Computed values

compound, symmetry, case, theory, remark, result
Fe, Im-3m, "boron in an interstitial position, FM host, energetically favoured site, B surrounded by 6 Fe atoms, relative to α-B (rhombohedral)", RPBE, this method missed its lab check on heats of solution, solution energy E_sol excluding zero-point energy 0.72 eV
SiH2I2 adsorbed on the bare (100) facet of Cu, -, molecularly adsorbed at 0.99 per nm², r2SCAN+rVV10, "at best metastable, as a reacted form is lower in r2SCAN+rVV10", d_min(I_ads-Cu_surf) 2.78 Å; d_min(Si_ads-Cu_surf) 2.26 Å; d_min(H_ads-Cu_surf) 1.64 Å; maximum change in I–Si bond length upon adsorption 0.202 Å; maximum change in Si–H bond length upon adsorption 0.200 Å